Calculated properties

According to r2SCAN+rVV10, C10H24AlN3 (P-1, no. 2) has an elastic constant (C24) of -2.6 GPa, an elastic constant (C25) of -0.8 GPa, an elastic constant (C26) of -3.0 GPa, an elastic constant (C34) of 2.6 GPa, an elastic constant (C35) of 2.9 GPa and an elastic constant (C36) of 2.4 GPa.
At the r2SCAN meta-GGA level, Ca2TiIr4Si3 (P-4m2) shows a mean Bader basin volume (Ca) of 12.6 Å³, a mean Bader basin volume (Ti) of 10.2 Å³, a mean Bader basin volume (Ir) of 24.9 Å³ and a mean Bader basin volume (Si) of 12.3 Å³.